Calculated properties

Compound	Space group	Method	Wavelength (dip in reflectance) [nm]	Reflectance (dip in reflectance) [%]
CrFe4Ir	F-43m, cubic	r2SCAN	540	53
YMgPt2Ge2	P-3m1, trigonal	r2SCAN	490	35
Pt2AuIn4	R-3m, rhombohedral	r2SCAN	450	52
La2Pt3CuSb4	P-4m2, tetragonal	r2SCAN	700	46
ZrRh2Zn	Fm-3m, cubic	r2SCAN	550	33
Ti2NbZn3	P4/mmm, tetragonal	r2SCAN	550	50
Cu4AgSn	F-43m, cubic	r2SCAN	730	59
Ag2AsSe2S	Cmc21, orthorhombic	r2SCAN+rVV10	700	18
Mg2RhAg	Fm-3m, cubic	r2SCAN	460	44
RuZn3	Pm-3m	r2SCAN	630	33
La2Ir4ZnGa3	P-4m2, tetragonal	r2SCAN	600	53
SrAuAl3	I4mm, tetragonal	r2SCAN	480	52
Ti2CuGa	P4/mmm, tetragonal	r2SCAN	550	47
CaLaRh4	F-43m, cubic	r2SCAN	500	47
Sc2AsS	P63/mmc	r2SCAN	700	27
BaSrPt2Ga2	P-3m1, trigonal	r2SCAN	400	32
La3Ga3Si2	Cmcm	r2SCAN	530	44
Au3In2Sn2	C2/m	r2SCAN	700	70
Y3Ga3AlGe2	P-62m, hexagonal	r2SCAN	450	55
Y2AgSb4	P-4m2, tetragonal	r2SCAN+rVV10	540	41
Ir2Te3	R-3c, rhombohedral	r2SCAN	600	45
Mg8RuCu2	Immm, orthorhombic	r2SCAN	520	64
Hf3Bi2Te2	C2/m, monoclinic	r2SCAN+rVV10	610	39
YMg6Ag4	P-6m2	r2SCAN	550	64